Computed values

Crystal; System; Method; Remark; Local s spin magnetization inside the PAW sphere [electrons]; p-electron spin moment of the atom within its PAW sphere [electrons]
amorphous InGaZnO4 with a low mass density of 5.53 g cm⁻³; "O atom (neighbours Zn at 1.91 Å (which has 4 O), Zn at 1.91 Å (4 O), In at 2.06 Å (4 O); H at 2.27 Å; 2.27 Å from the defect) at interstitial H (charge 0; as H on metal; nearest metals Zn at 1.7 Å, In at 2.4 Å, Zn at 2.7 Å, Zn at 3.0 Å and Zn at 3.8 Å)"; HSE06 on r2SCAN geometries; "a learned potential made the glass; the structure isn't a minimum in HSE06; this form is never the stable one in HSE06"; 0.006; 0.086